We ran DFT (PBEsol) on the band of the O-H stretch of OH bonded to Hf and Zr (one mode per cell) at the reacting site after the step Zr-O-H* + HfCl4 → Zr-O-HfCl3* + HCl (earlier: ZrCl4 binds at O-H and loses Cl as HCl, then H2O replaces the grafted group's Cl with OH, releasing HCl (three times)) on α-cristobalite SiO2(101) with 4.9 single silanols per nm² (1.6 nm² cell) (remark: the product may have lower forms) and found that its mean bond length ⟨r⟩ of the stretching bonds is 0.974 Å.